Computed values

Crystal & Space group & Case & Method & Relative area of the {001} form in the equilibrium morphology [%] \\
\hline
NaAc5Se8 & I-4 & - & r²SCAN+rVV10 & 5 \\
La₂TaN₂S₂ & I4/mmm, No. 139 & face: (0 0 1) & r²SCAN & 57 \\
Mg₅Cd₂NiO₈ & P4/mmm, No. 123 & face: (0 0 1) & r²SCAN+U & 36 \\
Na₄RuH₆ & P4/mnc, No. 128 & face: (0 0 1) & r²SCAN & 1 \\